{"formula": "tetragonal La₂YGaN", "sg": "P4/mmm, no. 123", "xc": "r²SCAN", "average net Bader charge per La atom [e]": 1.25, "average net Bader charge per Y atom [e]": 1.45, "average net Bader charge per Ga atom [e]": -2.02, "average net Bader charge per N atom [e]": -1.95}